DFT results

Q: What does TASK on r2SCAN geometries give for Zn-doped InAlP2 (P-4m2, 6.25% of Al sites substituted, 6.8×10²⁰ cm⁻³) (ordered alloy phase, periodic dopants in the neutral charge state, undoped r2SCAN lattice vectors, spin-orbit effects omitted) (remark: the same calculation in HSE06 missed its lab check)?
A: The optical effective mass of the holes is 0.669 m_e and the unscreened plasma energy is 1.18 eV.